gaseous RhHF2⁻, anion of: difluorohydridorhodium; ωB97M-V//ωB97X-D3(BJ); spin multiplicity of the ground state 2
gaseous MoCpH(CO), name: carbonyl(cyclopentadienyl)hydridomolybdenum; ωB97M-V//ωB97X-D3(BJ); spin multiplicity of the ground state 1
gaseous InMe(NEtMe)⁺, cation of: (ethylmethylamido)(methyl)indium; ωB97M-V//ωB97X-D3(BJ); spin multiplicity of the ground state 1
gaseous Mn2(CO)10; ωB97M-V//PBE0-D3(BJ); ground-state spin multiplicity 1